Computed values

Q: What does HSE06 on r²SCAN geometries give for an In atom (neighbours O at 2.01, 2.05, 2.08, 2.30 and 2.34 Å; nearest metal Ga at 3.14 Å; 4.95 Å from the defect) at an O vacancy holding two H (charge +1; as two H on metals; the missing O was bonded to 1 Ga and 2 Zn; nearest metals Zn at 1.7 Å, Zn at 2.6 Å, Ga at 3.5 Å, Zn at 3.5 Å and Zn at 3.5 Å) in amorphous InGaZnO4 (remark: a learned potential made the glass; this method's Ga and In couplings were 30 to 70% too small in two measured radicals; the isotropic part lacks core polarization; this form is never the stable one in HSE06)?
A: The Fermi contact term for ¹¹⁵In is 11.3 MHz, the ¹¹⁵In hyperfine coupling tensor principal component (smallest in magnitude) is 10.7 MHz, the second-strongest principal hyperfine coupling to the indium-115 nucleus is 10.7 MHz and the ¹¹⁵In A-tensor principal value (largest by absolute value) is 12.6 MHz.